Compound	Method	Remark	Result
Pd (111) in contact with C-terminated tungsten carbide-structured WC (0001)	r2SCAN+rVV10	-	interfacial work of separation 4.79 J/m²; W_adh (upper limit 2 × metal surface energy) 3.78 J/m²; equilibrium contact angle 0 degrees; equilibrium interface separation d_eq 1.57 Å
a-Al0.9La0.1O0.91N0.39–GaN interface	r2SCAN with hybrid band edges	a learned potential made the glass; this method failed a lab check: barrier for electrons	conduction band offset (Al0.9La0.1O0.91N0.39 relative to GaN) 2.11 eV